Relaxed structures from a DFT study of an O vacancy near the interface of SiO2 on Si0.75Ge0.25(110) strained to Si

They can include metastable forms and reference structures, such as a clean host or a free molecule. Learned potentials proposed many of the starting structures, and made any amorphous part.

A periodic cell (Ge24H6O72Si128, charge +2), relaxed in r2SCAN:
230
Lattice="10.8886 0 0 0 11.5491 0 -0.1192 0.8476 31.2664" pbc="T T T"
Si 1.502 4.094 0.506
Si 1.482 0.326 0.588
Si 7.923 2.149 0.607
Si 7.957 6.095 0.614
Si 1.457 7.9 0.614
Si 2.892 2.199 0.735
Si 2.855 6.025 0.679
Si 2.719 9.88 0.676
Si 6.579 0.226 0.782
Si 6.683 4.14 0.806
Si 6.683 8.05 0.811
Si 8.047 9.953 0.759
Si 9.477 2.2 2.437
Si 0.006 4.113 2.418
Si 9.483 6.032 2.449
Si -0.006 0.294 2.48
Ge 0.007 7.953 2.54
Si 9.51 9.931 2.588
Si 5.339 0.242 2.747
Si 4.022 6.055 2.71
Si 3.967 9.913 2.674
Si 4.043 2.193 2.752
Ge 5.414 4.122 2.788
Ge 5.391 7.997 2.781
Si 8.158 2.185 4.447
Si 1.228 0.276 4.516
Si 1.272 4.164 4.458
Si 8.202 6.04 4.481
Si 6.771 0.292 4.59
Ge 2.616 2.192 4.619
Si 2.663 6.041 4.597
Si 1.283 7.95 4.587
Ge 2.644 9.893 4.629
Ge 8.184 9.898 4.586
Si 6.849 4.136 4.652
Si 6.813 7.953 4.663
Si 5.46 0.25 6.546
Si 10.858 0.234 6.499
Ge 9.46 2.175 6.467
Ge -0.013 4.136 6.482
Si 4.068 6.047 6.507
Si 9.493 6.093 6.457
Si -0.021 7.971 6.543
Ge 4.066 2.212 6.575
Si 5.469 4.138 6.551
Si 5.435 7.962 6.571
Si 4.073 9.903 6.56
Si 9.505 9.893 6.57
Ge 8.138 6.048 8.425
Ge 1.337 0.274 8.471
Si 6.788 0.269 8.483
Si 2.71 2.21 8.531
Si 8.138 2.179 8.47
Si 1.329 4.112 8.483
Si 6.773 4.105 8.491
Ge 2.723 6.041 8.486
Si 1.331 8.001 8.483
Si 6.749 8.009 8.527
Si 2.742 9.866 8.507
Si 8.156 9.888 8.5
Si 9.492 2.189 10.404
Si 0.002 4.074 10.429
Si 4.077 6.087 10.45
Ge 9.545 6.063 10.413
Si 0.029 8.008 10.45
Si 9.513 9.902 10.428
Si 4.015 2.204 10.473
Ge 5.432 4.112 10.47
Si 5.443 7.974 10.49
Si 4.035 9.868 10.481
Si -0.022 11.808 10.453
Ge 5.421 11.803 10.454
Si 8.15 2.184 12.343
Si 2.7 2.176 12.417
Si 1.329 4.102 12.383
Si 6.788 4.098 12.434
Ge 8.153 6.042 12.406
Ge 2.699 6.05 12.39
Si 1.32 8.019 12.431
Si 2.726 9.889 12.445
Ge 8.174 9.888 12.408
Si 1.352 11.807 12.38
Si 6.781 11.84 12.42
Si 6.75 7.992 12.454
Si 4.07 2.174 14.334
Ge 9.532 2.222 14.282
Si 0.033 4.143 14.346
Si 9.544 6.062 14.338
Si 5.449 4.064 14.366
Ge 4.108 6.062 14.387
Si -0.005 7.969 14.384
Si 5.449 8.017 14.424
Si 4.049 9.917 14.421
Si 9.497 9.863 14.401
Ge 0.033 11.772 14.377
Si 5.441 11.818 14.354
Si 1.465 4.098 16.23
Ge 8.121 6.041 16.244
Si 2.798 2.163 16.298
Ge 8.239 2.19 16.315
Si 6.766 4.09 16.303
Si 2.744 6.024 16.335
Si 8.102 9.894 16.293
Si 6.784 11.828 16.282
Ge 1.32 7.972 16.404
Si 6.71 8.005 16.421
Si 2.73 9.918 16.407
Si 1.368 11.85 16.364
Si 9.559 5.938 18.12
Si 4.133 2.167 18.248
Si 9.698 2.335 18.243
Si 0.248 4.194 18.2
Si 9.442 9.964 18.203
Si 5.483 11.788 18.24
Si 5.464 4.094 18.276
Si 4.044 5.966 18.293
Si 10.703 7.974 18.307
Si -0.011 11.812 18.3
Si 5.299 7.931 18.398
Si 4.024 9.971 18.413
H 3.204 2.148 19.417
O 8.63 2.753 19.422
O 8.599 5.507 19.388
O 6.482 11.737 19.542
O 6.396 4.101 19.635
O 1.093 4.336 19.624
O 8.553 10.089 19.581
O 3.182 5.906 19.689
O 0.889 11.596 19.653
O 6.15 7.685 19.798
O 3.151 10.28 19.781
Si 7.973 4.131 19.986
Si 7.463 10.864 20.487
Si 1.967 5.331 20.591
Si 0.326 7.95 20.6
Si 1.813 10.679 20.626
O 1.071 6.586 21.075
O 1.107 9.292 21.059
H 9.879 7.974 21.224
Si 6.13 8.202 21.33
O 6.673 9.726 21.316
O 8.296 4.144 21.536
O 8.14 11.897 21.519
O 2.506 4.582 21.911
O 4.633 8.253 21.956
O 2.037 11.526 21.966
O 6.986 7.213 22.3
O 5.021 4.036 22.604
O 3.145 2.161 22.704
Si 7.737 0.851 23.007
O 6.652 2.037 22.972
Si 3.436 3.745 22.951
Si 8.773 4.616 22.988
O 9.202 6.186 23.046
Si 2.135 1.009 23.209
O 10.037 3.745 23.459
Si 8.093 7.286 23.499
Si 6.143 3.421 23.622
Si 4.429 8.372 23.561
O 0.749 1.706 23.669
O 8.405 8.879 23.665
O 9.066 1.298 23.778
O 7.034 11.189 23.778
O 7.44 4.358 23.887
O 3.178 9.3 23.933
O 4.078 6.891 24.137
Si 10.245 2.308 24.186
O 5.795 8.956 24.227
Si 7.214 9.733 24.406
O 2.709 11.777 24.507
H 0.353 9.237 24.781
O 0.781 10.093 24.846
O 7.778 6.86 25.05
Si 2.383 10.26 24.971
O 5.374 3.244 25.052
Si 3.829 3.756 25.301
Si 3.536 6.696 25.654
O 10.147 2.562 25.789
O 1.943 7.025 25.755
O 7.571 9.942 25.969
O 3.82 5.177 26.102
O 10.246 7.209 26.085
O 3.105 2.681 26.284
O 9.074 4.915 26.336
Si 8.784 6.505 26.271
O 2.886 9.979 26.491
H 6.517 12.226 26.49
O 4.332 7.758 26.567
Si 9.47 3.468 26.942
Si 0.772 7.082 26.867
Si 6.723 10.872 27.006
Si 4.053 9.189 27.278
O 5.326 10.144 27.274
O 8.137 2.818 27.61
O 8.124 7.076 27.629
O 1.381 1.315 27.748
Si 2.645 2.318 27.782
O 0.864 5.799 27.821
O 0.992 8.34 27.845
O 10.48 3.612 28.204
O 7.479 10.938 28.438
O 9.877 12.064 28.535
O 2.202 3.668 28.577
O 3.797 1.573 28.661
Si 0.823 4.494 28.746
O 9.677 9.461 28.707
O 3.79 8.793 28.838
Si 0.555 12.149 28.925
Si 7.489 3.377 28.981
O 7.469 4.978 28.969
Si 7.442 6.576 28.991
Si 0.355 9.207 29.027
O 5.954 2.919 29.088
O 5.915 7.116 29.093
O 1.117 10.637 29.124
Si 8.936 10.855 29.069
Si 4.784 2.107 29.82
Si 4.744 7.95 29.838
O 8.333 2.898 30.301
O 0.614 4.885 30.31
O 8.319 7.05 30.291
O 0.686 1.361 30.36
O 0.49 8.513 30.487
O 5.472 0.936 30.716
O 3.795 6.936 30.68
O 8.863 10.946 30.686
O 3.94 3.049 30.837
O 5.475 8.99 30.845
H 3.563 10.762 30.818
H 5.565 5.011 30.978

A periodic cell (Ge24H6O72Si128), relaxed in r2SCAN:
230
Lattice="10.8886 0 0 0 11.5491 0 -0.1192 0.8476 31.2664" pbc="T T T"
Si 1.494 4.1 0.517
Si 1.473 0.33 0.603
Si 7.91 2.158 0.616
Si 7.945 6.1 0.619
Si 1.448 7.906 0.624
Si 2.877 2.206 0.744
Si 2.841 6.036 0.685
Si 2.707 9.889 0.687
Si 6.578 0.228 0.783
Si 6.674 4.143 0.812
Si 6.678 8.049 0.817
Si 8.035 9.954 0.767
Si 9.469 2.202 2.442
Si -0.007 4.123 2.425
Si 10.867 0.304 2.486
Si 9.475 6.032 2.45
Ge -0.007 7.962 2.543
Si 9.503 9.933 2.592
Si 5.331 0.253 2.744
Si 4.014 6.056 2.711
Si 3.966 9.914 2.68
Si 4.038 2.192 2.753
Ge 5.396 4.133 2.792
Ge 5.376 8.007 2.779
Si 1.221 0.276 4.523
Si 8.146 2.197 4.456
Si 1.266 4.162 4.466
Si 8.188 6.05 4.485
Si 6.767 0.293 4.588
Ge 2.602 2.205 4.615
Si 6.843 4.135 4.647
Si 2.649 6.052 4.597
Si 1.279 7.951 4.59
Ge 2.627 9.908 4.625
Ge 8.169 9.909 4.588
Si 6.808 7.952 4.657
Si 5.446 0.262 6.54
Si 10.842 0.251 6.498
Ge 9.454 2.173 6.472
Si 5.457 4.148 6.546
Ge 10.86 4.153 6.483
Si 4.064 6.046 6.502
Si 9.487 6.091 6.457
Si 10.853 7.984 6.539
Ge 4.061 2.212 6.571
Si 5.421 7.974 6.561
Si 4.069 9.903 6.552
Si 9.501 9.895 6.567
Ge 8.119 6.064 8.42
Ge 1.337 0.27 8.464
Si 6.782 0.269 8.476
Si 2.696 2.223 8.523
Si 8.119 2.193 8.465
Si 1.326 4.109 8.478
Si 6.765 4.105 8.486
Ge 2.709 6.052 8.478
Si 1.329 7.999 8.471
Si 6.741 8.007 8.516
Si 2.732 9.877 8.497
Si 8.139 9.901 8.49
Si 9.485 2.19 10.395
Si -0.012 4.088 10.418
Si 4.071 6.086 10.439
Ge 9.54 6.063 10.4
Si 0.016 8.021 10.432
Si 9.509 9.901 10.411
Si -0.036 11.822 10.437
Ge 5.405 11.818 10.44
Si 4.008 2.204 10.461
Ge 5.415 4.127 10.459
Si 5.428 7.987 10.477
Si 4.034 9.865 10.467
Si 8.136 2.195 12.33
Si 2.683 2.189 12.399
Si 1.32 4.102 12.371
Si 6.782 4.096 12.416
Ge 2.681 6.064 12.374
Ge 8.14 6.053 12.393
Si 1.311 8.021 12.412
Si 6.744 7.99 12.436
Si 2.713 9.901 12.423
Ge 8.162 9.898 12.389
Si 1.346 11.806 12.361
Si 6.777 11.836 12.401
Si 4.063 2.174 14.311
Ge 9.527 2.219 14.265
Si 5.435 4.075 14.343
Si 0.019 4.152 14.331
Si 9.537 6.062 14.321
Si 5.429 11.828 14.33
Ge 4.1 6.064 14.366
Si -0.021 7.98 14.364
Si 5.433 8.028 14.403
Si 4.041 9.92 14.398
Si 9.489 9.863 14.38
Ge 0.02 11.78 14.354
Si 1.459 4.099 16.211
Ge 8.108 6.05 16.229
Si 2.785 2.168 16.272
Ge 8.224 2.198 16.295
Si 6.758 4.091 16.279
Si 2.733 6.031 16.316
Si 8.088 9.903 16.272
Si 6.773 11.829 16.262
Si 1.359 11.851 16.343
Ge 1.315 7.971 16.378
Si 6.7 8.008 16.399
Si 2.717 9.924 16.386
Si 9.549 5.938 18.1
Si 4.124 2.172 18.222
Si 9.687 2.336 18.219
Si 5.454 4.1 18.244
Si 0.234 4.196 18.172
Si 9.43 9.968 18.177
Si 5.468 11.793 18.216
Si 4.036 5.967 18.269
Si 10.69 7.98 18.28
Si -0.024 11.818 18.273
Si 5.285 7.935 18.373
Si 4.012 9.974 18.389
H 3.202 2.163 19.398
O 8.636 2.753 19.422
O 8.602 5.509 19.387
O 6.457 11.736 19.535
O 6.39 4.099 19.609
O 1.075 4.337 19.609
O 8.546 10.099 19.567
O 0.87 11.6 19.641
O 3.179 5.9 19.678
O 6.133 7.684 19.786
O 3.14 10.286 19.769
Si 7.964 4.13 19.961
Si 7.448 10.865 20.463
Si 1.952 5.333 20.562
Si 0.314 7.952 20.564
Si 1.796 10.679 20.6
O 1.095 9.293 21.044
O 1.064 6.592 21.056
H 9.876 7.974 21.21
Si 6.119 8.204 21.31
O 6.671 9.725 21.309
O 8.255 4.144 21.525
O 8.117 11.897 21.509
O 2.482 4.584 21.897
O 4.625 8.261 21.95
O 2.014 11.523 21.952
O 6.967 7.215 22.294
O 4.995 4.034 22.594
O 3.116 2.162 22.699
Si 3.407 3.748 22.935
Si 7.712 0.848 22.993
O 6.624 2.032 22.969
Si 8.744 4.612 22.969
O 9.181 6.18 23.036
Si 2.106 1.005 23.193
O 10.007 3.74 23.443
Si 8.078 7.285 23.487
Si 6.117 3.421 23.611
Si 4.421 8.374 23.552
O 0.719 1.7 23.66
O 8.394 8.878 23.655
O 9.037 1.296 23.774
O 7.012 11.185 23.767
O 7.415 4.354 23.879
O 3.174 9.307 23.928
O 4.06 6.894 24.128
Si 10.217 2.308 24.178
O 5.786 8.95 24.228
Si 7.204 9.731 24.396
O 2.681 11.778 24.495
H 0.351 9.217 24.792
O 0.771 10.078 24.842
O 5.347 3.245 25.041
O 7.768 6.863 25.041
Si 2.372 10.26 24.965
Si 3.801 3.756 25.289
Si 3.516 6.701 25.645
O 1.924 7.031 25.746
O 10.123 2.569 25.78
O 7.572 9.944 25.956
O 3.797 5.18 26.088
O 10.231 7.216 26.082
O 3.082 2.682 26.275
O 9.062 4.92 26.329
Si 8.768 6.51 26.27
O 2.882 9.985 26.484
H 6.519 12.223 26.48
O 4.315 7.76 26.556
Si 9.454 3.473 26.943
Si 0.757 7.088 26.867
Si 6.724 10.87 26.998
O 5.324 10.141 27.245
Si 4.047 9.191 27.275
O 8.124 2.821 27.608
O 8.107 7.083 27.624
O 1.364 1.326 27.748
Si 2.631 2.324 27.782
O 0.848 5.8 27.811
O 0.986 8.345 27.841
O 10.472 3.618 28.195
O 7.476 10.932 28.427
O 9.866 12.067 28.538
O 3.789 1.581 28.649
O 2.192 3.681 28.561
O 9.675 9.466 28.69
Si 0.812 4.501 28.751
O 3.79 8.801 28.83
O 7.452 4.982 28.935
Si 0.545 12.157 28.933
Si 7.471 3.382 28.983
Si 7.427 6.58 28.992
Si 0.351 9.214 29.028
O 5.934 2.927 29.072
O 5.901 7.122 29.082
O 1.112 10.644 29.103
Si 8.93 10.853 29.075
Si 4.771 2.113 29.823
Si 4.737 7.957 29.845
O 8.315 2.907 30.297
O 0.607 4.894 30.307
O 8.31 7.041 30.284
O 0.68 1.365 30.361
O 0.483 8.526 30.484
O 5.471 0.946 30.706
O 3.779 6.945 30.673
O 8.853 10.931 30.683
O 3.914 3.051 30.825
O 5.476 9 30.836
H 3.539 10.762 30.818
H 5.567 5.021 30.973

A periodic cell (Ge24H6O72Si128, charge +2), relaxed in r2SCAN:
230
Lattice="10.8886 0 0 0 11.5491 0 -0.1192 0.8476 31.2664" pbc="T T T"
Si 1.494 4.085 0.542
Si 1.482 0.304 0.596
Si 7.917 2.15 0.638
Si 7.954 6.061 0.623
Si 1.452 7.883 0.642
Si 2.848 6.017 0.692
Si 2.719 9.864 0.689
Si 2.882 2.19 0.774
Si 6.667 4.124 0.838
Si 6.694 8.022 0.822
Si 8.068 9.914 0.802
Si 6.636 0.202 0.874
Si 9.491 2.196 2.445
Si 0.008 4.113 2.447
Si -0.001 0.293 2.489
Si 9.485 6.021 2.456
Ge 0.011 7.941 2.564
Si 9.535 9.915 2.613
Si 4.019 6.044 2.717
Si 3.977 9.896 2.683
Si 5.335 0.236 2.788
Si 4.031 2.173 2.788
Ge 5.389 4.112 2.811
Ge 5.39 7.985 2.782
Si 1.232 0.269 4.529
Si 8.156 2.188 4.454
Si 1.278 4.161 4.48
Si 8.195 6.04 4.485
Si 6.778 0.289 4.616
Ge 2.605 2.194 4.648
Si 2.662 6.043 4.605
Si 1.292 7.944 4.604
Ge 2.64 9.896 4.63
Ge 8.182 9.9 4.594
Si 6.85 4.129 4.654
Si 6.818 7.948 4.661
Si 10.85 0.245 6.5
Ge 9.462 2.176 6.469
Ge -0.023 4.15 6.487
Si 4.077 6.05 6.503
Si 9.492 6.095 6.458
Si 10.86 7.981 6.547
Si 5.455 0.26 6.559
Ge 4.071 2.215 6.59
Si 5.467 4.147 6.552
Si 5.433 7.974 6.564
Si 4.077 9.906 6.557
Si 9.507 9.896 6.573
Ge 8.127 6.069 8.42
Ge 1.342 0.283 8.464
Si 6.79 0.28 8.487
Si 2.702 2.23 8.533
Si 8.129 2.197 8.461
Si 1.332 4.122 8.473
Si 6.775 4.115 8.488
Ge 2.717 6.059 8.47
Si 1.334 8.01 8.476
Si 6.75 8.02 8.517
Si 2.737 9.884 8.497
Si 8.148 9.907 8.494
Si -0.028 0.289 10.436
Ge 5.41 0.282 10.445
Si 9.492 2.208 10.388
Si -0.008 4.102 10.406
Si 4.081 6.106 10.423
Ge 9.545 6.083 10.399
Si 0.021 8.035 10.435
Si 9.516 9.922 10.411
Si 4.015 2.224 10.469
Ge 5.423 4.14 10.457
Si 5.435 8.004 10.471
Si 4.037 9.885 10.464
Si 8.139 2.216 12.318
Si 1.328 4.13 12.346
Ge 2.687 6.088 12.346
Si 2.691 2.214 12.405
Si 6.788 4.122 12.413
Ge 8.141 6.078 12.388
Si 1.318 8.047 12.41
Si 6.751 8.022 12.428
Si 2.716 9.926 12.417
Ge 8.168 9.926 12.383
Si 1.354 11.835 12.357
Si 6.779 11.864 12.402
Ge 9.533 2.249 14.246
Si 4.067 2.207 14.324
Si 5.438 4.107 14.337
Si 0.017 4.184 14.29
Ge 4.112 6.102 14.322
Si 9.54 6.1 14.312
Ge 0.031 11.814 14.347
Si 5.43 11.858 14.33
Si -0.017 8.014 14.359
Si 5.435 8.07 14.387
Si 9.5 9.903 14.366
Si 4.039 9.957 14.388
Si 1.46 4.139 16.152
Si 2.732 6.074 16.247
Ge 8.097 6.111 16.209
Si 2.776 2.205 16.283
Ge 8.223 2.234 16.266
Si 6.774 4.138 16.263
Si 8.11 9.952 16.258
Si 1.356 11.884 16.346
Si 6.781 11.87 16.255
Ge 1.318 8.014 16.373
Si 6.712 8.073 16.373
Si 2.721 9.962 16.379
Si 0.17 4.254 18.05
Si 9.517 6.006 18.082
Si 4.147 2.23 18.218
Si 9.667 2.373 18.186
Si 5.472 4.159 18.22
Si 4.072 6.043 18.152
Si 9.437 10.009 18.174
Si 5.481 11.839 18.211
Si 5.316 7.997 18.34
Si 10.703 8.027 18.29
Si -0.023 11.867 18.279
Si 4.024 10.025 18.371
O 8.623 2.799 19.398
O 8.61 5.552 19.396
H 3.279 2.244 19.454
O 1.031 4.439 19.483
O 3.158 6.042 19.54
O 6.374 4.16 19.622
O 8.526 10.104 19.553
O 6.445 11.768 19.552
O 0.88 11.676 19.653
O 6.123 7.691 19.773
O 3.162 10.35 19.761
Si 7.961 4.173 19.947
Si 1.916 5.462 20.351
Si 7.434 10.866 20.452
Si 0.341 8.041 20.578
Si 1.827 10.758 20.587
O 1.107 6.658 21.053
O 1.127 9.382 21.073
H 9.926 8.043 21.265
Si 6.114 8.205 21.297
O 6.652 9.731 21.304
O 8.238 4.152 21.522
O 8.119 11.884 21.511
O 2.543 4.539 21.592
O 4.619 8.239 21.947
O 2.108 11.662 21.916
Si 3.541 3.623 22.336
O 6.967 7.216 22.287
O 5.012 4.082 22.632
O 6.566 2.016 22.908
Si 7.683 0.831 22.976
O 3.09 2.275 22.961
Si 8.76 4.627 22.95
O 9.185 6.19 23.02
Si 2.058 0.992 23.259
O 10.01 3.747 23.447
Si 8.079 7.295 23.482
Si 4.414 8.356 23.547
Si 6.169 3.388 23.622
O 0.665 1.675 23.658
O 8.381 8.888 23.654
O 8.965 1.345 23.784
O 6.974 11.189 23.77
O 7.426 4.343 23.876
O 3.165 9.289 23.924
O 4.056 6.867 24.124
Si 10.175 2.314 24.195
O 5.775 8.934 24.228
Si 7.184 9.73 24.398
O 2.653 11.754 24.525
O 0.751 10.064 24.807
H 0.288 9.225 24.875
O 5.393 3.153 25.025
O 7.786 6.844 25.033
Si 2.349 10.214 24.975
Si 3.538 6.668 25.646
O 10.11 2.548 25.794
O 1.944 6.923 25.781
O 3.868 5.124 26.039
O 7.562 9.939 25.952
O 10.25 7.147 26.096
Si 4.499 3.67 26.252
O 9.036 4.876 26.332
Si 8.771 6.473 26.275
O 2.84 9.915 26.487
H 6.55 12.217 26.535
O 3.375 2.573 26.593
O 4.325 7.725 26.561
Si 0.766 7.004 26.899
Si 9.428 3.438 26.968
Si 6.716 10.843 27.015
O 5.284 10.152 27.183
Si 4.04 9.163 27.276
O 8.083 2.781 27.601
O 8.1 7.03 27.626
O 1.346 1.264 27.76
O 0.868 5.706 27.827
O 0.982 8.262 27.869
Si 2.624 2.201 28.001
O 10.435 3.569 28.229
O 7.447 10.839 28.452
O 9.835 11.996 28.528
O 2.156 3.595 28.676
O 9.66 9.393 28.705
Si 0.774 4.441 28.81
O 3.802 8.795 28.831
O 3.68 1.412 28.933
O 7.322 4.926 28.878
Si 0.507 12.084 28.945
O 5.864 2.805 29.013
Si 7.4 3.329 28.973
Si 7.396 6.526 28.986
Si 0.336 9.145 29.049
O 5.888 7.114 29.067
O 1.091 10.58 29.098
Si 8.909 10.779 29.09
Si 4.779 2.037 29.946
Si 4.74 7.947 29.856
O 8.242 2.887 30.289
O 0.561 4.866 30.35
O 8.297 6.939 30.277
O 0.656 1.31 30.36
O 0.474 8.481 30.511
O 3.778 6.935 30.671
O 8.853 10.89 30.694
O 5.538 0.901 30.794
O 5.494 8.983 30.839
H 3.55 10.727 30.82
O 3.995 3.057 30.92
H 5.584 5.012 30.978

A periodic cell (Ge24H6O72Si128, charge +1, net moment 1 μB), relaxed in r2SCAN:
230
Lattice="10.8886 0 0 0 11.5491 0 -0.1192 0.8476 31.2664" pbc="T T T"
Si 1.486 4.074 0.546
Si 1.489 0.294 0.606
Si 7.948 6.054 0.629
Si 1.452 7.871 0.633
Si 7.926 2.129 0.656
Si 2.835 5.999 0.723
Si 2.72 9.852 0.694
Si 2.88 2.184 0.783
Si 6.676 4.105 0.845
Si 6.681 8.009 0.808
Si 8.059 9.905 0.796
Si 6.628 0.187 0.89
Si -0.002 0.28 2.495
Si 9.49 2.178 2.465
Si -0.002 4.102 2.451
Si 9.482 6.011 2.46
Ge 0.009 7.932 2.558
Si 9.53 9.901 2.61
Si 4.018 6.037 2.737
Si 3.978 9.889 2.689
Si 5.333 0.234 2.804
Si 4.032 2.169 2.796
Ge 5.39 4.109 2.813
Ge 5.387 7.983 2.778
Si 1.232 0.259 4.535
Si 8.153 2.184 4.471
Si 1.277 4.152 4.484
Si 8.193 6.037 4.491
Si 6.779 0.281 4.628
Si 2.658 6.039 4.62
Si 1.291 7.935 4.604
Ge 2.637 9.892 4.633
Ge 8.181 9.896 4.596
Ge 2.602 2.191 4.651
Si 6.851 4.121 4.657
Si 6.818 7.941 4.658
Si 10.849 0.245 6.505
Ge 9.466 2.17 6.48
Ge -0.024 4.152 6.491
Si 4.08 6.044 6.512
Si 9.494 6.089 6.462
Si 10.859 7.981 6.547
Si 5.453 0.258 6.568
Ge 4.073 2.21 6.593
Si 5.467 4.145 6.556
Si 5.432 7.974 6.562
Si 4.079 9.899 6.559
Si 9.51 9.891 6.575
Ge 8.125 6.073 8.423
Ge 1.348 0.279 8.466
Si 6.793 0.277 8.492
Si 2.703 2.232 8.535
Si 8.128 2.2 8.468
Si 1.337 4.119 8.476
Si 6.778 4.112 8.491
Ge 2.718 6.061 8.478
Si 1.339 8.006 8.475
Si 6.753 8.017 8.515
Si 2.738 9.885 8.499
Si 8.148 9.909 8.494
Si -0.026 0.293 10.436
Ge 5.411 0.287 10.447
Si 9.497 2.208 10.391
Si -0.005 4.107 10.408
Si 4.086 6.106 10.427
Ge 9.55 6.083 10.397
Si 0.024 8.039 10.433
Si 9.522 9.922 10.408
Si 4.02 2.224 10.469
Ge 5.425 4.145 10.459
Si 5.437 8.008 10.471
Si 4.043 9.884 10.465
Si 8.144 2.222 12.32
Si 1.333 4.133 12.348
Si 2.695 2.22 12.405
Si 6.795 4.125 12.412
Ge 2.69 6.095 12.35
Ge 8.147 6.084 12.387
Si 6.758 8.024 12.426
Si 1.323 8.05 12.408
Si 2.72 9.932 12.416
Ge 8.174 9.931 12.381
Si 1.36 11.838 12.357
Si 6.786 11.866 12.401
Ge 9.542 2.255 14.246
Si 4.075 2.215 14.32
Si 5.446 4.116 14.337
Si 0.024 4.192 14.293
Ge 4.12 6.108 14.325
Si 9.547 6.106 14.311
Ge 0.038 11.822 14.348
Si 5.437 11.866 14.328
Si -0.011 8.021 14.358
Si 5.442 8.079 14.385
Si 9.507 9.908 14.363
Si 4.046 9.963 14.388
Si 1.47 4.147 16.155
Ge 8.104 6.122 16.208
Si 2.789 2.215 16.28
Ge 8.231 2.243 16.266
Si 6.782 4.146 16.264
Si 2.743 6.082 16.254
Si 8.118 9.962 16.257
Si 1.369 11.895 16.346
Si 6.788 11.878 16.254
Ge 1.329 8.022 16.37
Si 6.717 8.083 16.372
Si 2.732 9.972 16.381
Si 0.182 4.267 18.054
Si 9.527 6.019 18.079
Si 4.156 2.239 18.217
Si 9.678 2.386 18.184
Si 5.482 4.168 18.223
Si 4.079 6.049 18.163
Si 9.458 10.026 18.163
Si 5.491 11.848 18.21
Si 5.32 8.009 18.342
Si 10.715 8.04 18.285
Si -0.005 11.885 18.28
Si 4.029 10.039 18.378
H 3.279 2.25 19.445
O 8.633 2.81 19.396
O 8.62 5.565 19.393
O 1.036 4.457 19.492
O 8.556 10.127 19.547
O 6.463 11.777 19.547
O 6.387 4.171 19.622
O 3.175 6.037 19.559
O 0.887 11.7 19.664
O 6.139 7.708 19.769
O 3.167 10.374 19.768
Si 7.974 4.185 19.946
Si 1.921 5.474 20.366
Si 7.463 10.886 20.445
Si 0.347 8.063 20.575
Si 1.834 10.781 20.6
O 1.115 6.683 21.051
O 1.129 9.404 21.075
H 9.93 8.06 21.261
Si 6.127 8.23 21.29
O 6.697 9.743 21.298
O 8.263 4.166 21.517
O 8.143 11.909 21.501
O 2.522 4.56 21.623
O 4.627 8.313 21.919
O 2.113 11.678 21.936
O 6.946 7.228 22.294
Si 3.522 3.661 22.388
O 5.005 4.104 22.629
O 6.566 2.041 22.867
Si 7.678 0.858 22.959
O 3.072 2.299 22.983
Si 8.753 4.638 22.957
O 9.169 6.205 23.03
Si 2.054 1.01 23.28
O 10.006 3.765 23.461
Si 8.056 7.302 23.493
Si 4.399 8.413 23.517
Si 6.151 3.39 23.628
O 0.645 1.676 23.655
O 8.363 8.895 23.656
O 6.961 11.207 23.733
O 8.946 1.368 23.791
O 7.413 4.352 23.864
O 3.158 9.36 23.879
O 3.998 6.927 24.046
Si 10.165 2.328 24.202
O 5.756 8.965 24.236
Si 7.173 9.759 24.385
O 2.64 11.783 24.557
H 0.328 9.221 24.936
O 0.772 10.07 24.885
O 5.385 3.125 25.008
O 7.751 6.847 25.038
Si 2.374 10.234 24.996
Si 3.45 6.618 25.54
O 3.687 5.038 25.75
O 1.869 6.96 25.698
O 10.109 2.553 25.801
O 7.577 9.998 25.926
O 10.205 7.137 26.107
Si 4.507 3.719 26.252
O 8.993 4.863 26.334
Si 8.73 6.46 26.282
O 4.257 7.581 26.548
O 2.94 9.891 26.473
O 3.39 2.576 26.578
H 6.301 12.123 26.562
Si 0.743 7.011 26.87
Si 9.425 3.437 26.978
Si 6.678 10.788 27.035
Si 4.05 9.023 27.28
O 5.387 9.882 27.28
O 8.107 2.75 27.631
O 8.06 7.018 27.633
O 1.371 1.273 27.762
O 0.905 5.724 27.805
O 0.963 8.281 27.828
Si 2.657 2.215 27.977
O 10.449 3.602 28.219
O 7.47 10.9 28.432
O 9.863 12.012 28.534
O 2.173 3.603 28.669
O 9.662 9.412 28.702
Si 0.802 4.458 28.794
O 3.748 8.67 28.83
O 3.698 1.421 28.93
O 7.378 4.895 28.913
Si 0.538 12.091 28.943
Si 7.437 3.297 29.011
Si 7.391 6.494 29.005
Si 0.342 9.152 29.031
O 5.915 2.77 29.092
O 5.87 7.041 29.091
O 1.109 10.58 29.084
Si 8.923 10.806 29.086
Si 4.724 7.883 29.871
Si 4.783 2.024 29.97
O 8.298 2.865 30.322
O 0.584 4.886 30.335
O 8.295 6.943 30.282
O 0.676 1.304 30.366
O 0.49 8.476 30.487
O 3.788 6.879 30.722
O 8.846 10.902 30.69
O 5.496 0.871 30.837
O 5.481 8.952 30.818
H 3.544 10.708 30.819
O 3.991 3.053 30.931
H 5.596 4.984 30.983
